Computed values

Within PBEsol, orthorhombic Ge9 Si1 [Imm2] (remark: doubtful: the gap is so narrow that the bands may be inverted) is found to have a harmonic mean of the directional hole effective masses of 0.036 mₑ.
Within HSE06, cubic manganese mononitride [Fm3̄m] is found to have a magnetic moment per atom of 1.87 Bohr magnetons per atom.
cubic Co7 Ge6 Zr4 [Im3̄m] (+0.5% [001] uniaxial strain) was studied in PBE, where its mass density equals 8.220 g/cc, its mean distance to the closest neighbouring atom equals 2.519 angstrom, its shortest Zr–neighbor distance in the first coordination shell equals 2.782 angstrom, its longest center-to-vertex distance in the Zr coordination polyhedron equals 2.842 angstrom and its mean strain normal to the load axis equals -0.137 %.
rhombohedral C5 Ta8 [R3̄m] was studied in SevenNet-l3i5 (machine-learned potential), where its Hill-averaged shear modulus GH equals 85.57 GPa, its Hill-averaged Young's modulus equals 229.1 GPa, its single-crystal elastic constant C11 equals 352.6 GPa, its single-crystal elastic constant C12 equals 163.8 GPa, its single-crystal elastic constant C13 equals 184.0 GPa and its single-crystal elastic constant C33 equals 366.3 GPa.
orthorhombic Ga2 Mo1 Sc1 [Pmm2] (-1% (001) biaxial strain) was studied in PET-OMat-S (machine-learned potential), where its volume per atom equals 17.2 A^3/atom.
rhombohedral As3 In4 P1 [R3m] was studied in TPSS (remark: doubtful: it includes the strain energy of another functional's geometry), where its ΔEf equals -0.20 eV/atom.
tetragonal Ba2 Hf1 O6 V1 [P4/mmm] was studied in LDA, where its DOS near EF (about ±0.2 eV) equals 0.304 states/eV per atom, its spin polarization P close to the Fermi level equals 76.37 % and its largest atomic spin magnetic moment equals 0.585 Bohr magnetons.
Within r2SCAN, tetragonal Ge3 Mo5 [I4/mcm] (+1.6% (001) biaxial strain) is found to have a DOS near EF (about ±0.4 eV) of 0.606 states/eV per atom, a strain energy per atom of 10.54 meV/atom and a mean in-plane stress σ∥ (positive = tensile) of 6.872 GPa.
Sc2GaAlSe6 [Cm] was studied in PBEsol, where its computed smallest direct gap equals 0.493 eV.
Within HSE06, trigonal Al1 N3 Sc2 [P3̄m1] is found to have a computed band gap Eg of 1.47 eV.
In2GaAlSb4 [R3m] was studied in SevenNet-l3i5 (machine-learned potential), where its Hill-averaged shear modulus GH equals 14.59 GPa, its Hill-averaged Young's modulus equals 38.49 GPa, its single-crystal elastic constant C11 equals 58.50 GPa, its single-crystal elastic constant C12 equals 26.73 GPa, its single-crystal elastic constant C13 equals 22.43 GPa and its single-crystal elastic constant C33 equals 58.68 GPa.
Within vdW-DF-C09, orthorhombic Mo3 S8 W1 [Imm2] is found to have a harmonic mean of the directional hole effective masses of 0.684 mₑ.